We ran PET-OMAD-S (machine-learned potential) on SnSiS2Se2 [C2, No. 5] and found that its energy of formation is -0.42 eV/atom.

When IrPSe [P213, No. 198] is calculated with GGA-PBEsol, the energy of formation is -0.69 eV/atom.

We ran HSE on Pb2Pt2Pd [R-3m, No. 166] and found that its energy of formation is -0.28 eV/atom.

We ran r²SCAN on LiAu3La4 [P4/mmm, No. 123] and found that its energy of formation is -0.62 eV/atom.

We ran GGA-PBEsol on Ni2PtTi [P4/mmm, No. 123] and found that its energy of formation is -0.68 eV/atom.

We ran LDA on Ag5CuHf6 [Cmm2, No. 35] (remark: doubtful: it includes the strain energy of another functional's geometry) and found that its energy of formation is -0.12 eV/atom.

When Zn3Pb3Te5Se [Cm, No. 8] is calculated with vdW-DF2, the energy of formation is -0.37 eV/atom.

We ran HSE on V3W2 [Fmmm, No. 69] and found that its energy of formation is -0.04 eV/atom.

When RuFe5 [Cmmm, No. 65] is calculated with rev-vdW-DF2 (remark: doubtful: it includes the strain energy of another functional's geometry), the energy of formation is 0.09 eV/atom.

We ran LAK on dibarium silicate (Ba2SiO4) [I4/mmm, No. 139] and found that its energy of formation is -2.88 eV/atom. In experiments on Ba2SiO4 (Pnma), the formation enthalpy is -2287.8 kJ/mol (298 K).

We ran LDA on RhAl2 [C2/m, No. 12] (remark: doubtful: it includes the strain energy of another functional's geometry) and found that its energy of formation is -0.61 eV/atom.

We ran r²SCAN on In3AlGeO8 [Cm, No. 8] and found that its energy of formation is -1.97 eV/atom.

When Sn2In4TeS [I-4, No. 82] is calculated with WC (remark: doubtful: it includes the strain energy of another functional's geometry), the energy of formation is -0.13 eV/atom.

We ran PET-OMat-S (machine-learned potential) on silver tetrathiotungstate (Ag2WS4) [I-42m, No. 121] (remark: doubtful: it includes the strain energy of another functional's geometry) and found that its energy of formation is -0.32 eV/atom.

We ran PET-OMAD-S (machine-learned potential) on Ge8SnSi [Cm, No. 8] and found that its energy of formation is 0.02 eV/atom.

We ran HSE on CeTeCl [P4/nmm] and found that its energy of formation is -2.04 eV/atom.